Simulation summary

Compound	Space group	Method	Remark	Formation energy [eV per atom]
ordered Mg0.5Cd0.5S	Pmc21, orthorhombic	SCAN	doubtful: it includes the strain energy of another functional's geometry	-1.23
RuW5Ta6	Immm, orthorhombic	r2SCAN+rVV10	-	-0.19
BiSnAg4	F-43m, cubic	SevenNet-l3i5 (machine-learned potential)	-	0.05
Cu3SbTe4	I-42m, tetragonal	r2SCAN	-	-0.10
ordered Hf0.5Ti0.5TaSi4	P2, monoclinic	PET-OMat-S (machine-learned potential)	-	-0.48
In3Ti5	Cmmm, orthorhombic	PBEsol	-	-0.16
CrCu3Te4	P-43m	LDA	doubtful: it includes the strain energy of another functional's geometry	-0.04
ordered Ga0.5Al0.5Sb	Cm, monoclinic	MACE-MPA-0 (machine-learned potential)	-	0.04
Ru2V3	C2/m, monoclinic	r2SCAN	-	-0.31
Ti2HfSi3	C2/c, monoclinic	r2SCAN	-	-0.80
Mg4RuAg3	P4/mmm	SCAN	doubtful: it includes the strain energy of another functional's geometry	-0.17
TiCoCu	I4mm	mBEEF	doubtful: it includes the strain energy of another functional's geometry	-0.25
Al4Cu3Co	Cmmm, orthorhombic	PBEsol	-	-0.33
NiCoTi2Si4	Pm, monoclinic	RPA@r2SCAN	-	-0.46
CoIrLaCa	Amm2, orthorhombic	vdW-DF-cx	-	-0.21
AlBN2	P3m1, trigonal	r2SCAN	-	-1.07